amorphous HfO2 surface with an OH density of 6.7 nm⁻², reaction [C2H3O2]* + HfCp2Me2 → Me* + [C2H3O2]Hf(C5H5)2Me* (HfCp2Me2 = bis(cyclopentadienyl)dimethylhafnium) at a full inhibitor layer of acetic acid (bound by AcOH + OH* → C2H3O2* + H2O; 6.7 per nm²), less one molecule per cell,, 1.19 nm² cell, gas at 10 Pa
functional: transition-state theory on ωB97M-V//r²SCAN+rVV10
remark: not checked against measurements; an unconfirmed saddle; one patch of a glass that a learned potential made; the product can fall back, so it assumes a further step that takes 1 s; with estimated vibrations
log10 of the net rate per site in s⁻¹ at 150 °C, ignoring competing reactions: -20.1
log10 of the net rate per site in s⁻¹ at 250 °C, ignoring competing reactions: -19.2
log10 of the net rate per site in s⁻¹ at 350 °C, ignoring competing reactions: -18.6